r2SCAN+rVV10 gives Fe_W + H adatom pair in a suspended 2H-WSe2 monolayer (remark: the same atoms are lower as another defect; not checked against measurements) a formation energy when neutral (from bcc Fe, H2 gas and bcc W) of 3.02 eV.
r2SCAN+rVV10 predicts that free-standing 2H-MoS2 monolayer with an adsorbed Ge atom (remark: not checked against measurements) has a formation energy when neutral (from diamond-structure Ge) of 2.71 eV.
r2SCAN+rVV10 gives an adatom of Sb on free-standing monolayer h-BN (remark: not checked against measurements) an energy of formation when neutral, from solid antimony of 2.62 eV.
r2SCAN+rVV10 predicts that free-standing pentagonal PdSe2 ML with Ag on one Pd site (remark: not checked against measurements) has a formation energy when neutral (from fcc Ag and fcc Pd) of 1.22 eV.
rev-vdW-DF2 gives Hf on Ti's site in free-standing monolayer TiS3 (remark: not checked against measurements) a formation energy when neutral (from hcp Hf and hcp Ti) of -0.68 eV.
r2SCAN+rVV10 gives Ir on Mo's site in free-standing monolayer 2H-MoTe2 (remark: not checked against measurements) a neutral-state formation energy (reference phases: FCC Ir, BCC Mo) of 1.69 eV.
HSE06 hybrid DFT gives substitutional Ge on the S site in freestanding 1T-HfS2 monolayer (remark: a lower bound, as the guest's own compounds aren't counted; not checked against measurements) a formation energy of the neutral defect under Hf-rich conditions, with μ_Ge referenced to diamond-structure Ge of 2.13 eV and a formation energy of the neutral defect under S-rich conditions, with μ_Ge referenced to diamond-structure Ge of 4.79 eV.
HSE06 hybrid DFT gives isolated antimony adatom on an unsupported phosphorene monolayer (remark: not checked against measurements) an energy of formation when neutral, from solid antimony of 1.94 eV.
rev-vdW-DF2 predicts that substitutional As on the S site in freestanding 1T-SnS2 monolayer (remark: a lower bound, as the guest's own compounds aren't counted; not checked against measurements) has an E_f(q = 0), Sn-rich, μ_As = μ(solid As) of 1.51 eV and an E_f(q = 0), S-rich, μ_As = μ(solid As) of 2.07 eV.
r2SCAN+rVV10 predicts that in-plane Cl_S + V_S pair in a suspended 2H-WS2 monolayer (remark: a lower bound, as the guest's own compounds aren't counted; not checked against measurements) has a neutral defect formation energy (W-rich, Cl from Cl2 gas) of 1.50 eV and a neutral defect formation energy (S-rich, Cl from Cl2 gas) of 4.05 eV.
r2SCAN+rVV10 predicts that Au_Mo defect in a free-standing 2H-MoSe2 monolayer (remark: not checked against measurements) has a neutral-state formation energy (reference phases: FCC Au, BCC Mo) of 5.62 eV.
rev-vdW-DF2 predicts that substitutional Au on the Pt site in freestanding 1T-PtSe2 monolayer (remark: not checked against measurements) has a formation energy when neutral (from fcc Au and fcc Pt) of 1.74 eV.
rev-vdW-DF2 predicts that an adatom of Te on free-standing monolayer 2H-WTe2 (remark: not checked against measurements) has an energy of formation when neutral, from solid tellurium of 1.19 eV.
rev-vdW-DF2 gives substitutional S on the Se site in freestanding 1T-HfSe2 monolayer (remark: a lower bound, as the guest's own compounds aren't counted; not checked against measurements) an E_f(q = 0), Hf-rich, μ_S = μ(α-S) of -2.37 eV and an E_f(q = 0), Se-rich, μ_S = μ(α-S) of -0.46 eV.
r2SCAN+rVV10 predicts that substitutional O on the Se site in freestanding 1T-ZrSe2 monolayer (remark: a lower bound, as the guest's own compounds aren't counted; not checked against measurements) has a neutral defect formation energy (Zr-rich, O from O2 gas) of -5.00 eV and a neutral defect formation energy (Se-rich, O from O2 gas) of -2.76 eV.
rev-vdW-DF2 predicts that a vacancy at a Sn site in free-standing monolayer puckered SnS (remark: not checked against measurements) has a formation energy in the 0 charge state from α-Sn of 1.78 eV, a formation energy of the neutral defect under Sn-rich conditions of 1.78 eV and a formation energy of the neutral defect under S-rich conditions of 0.95 eV.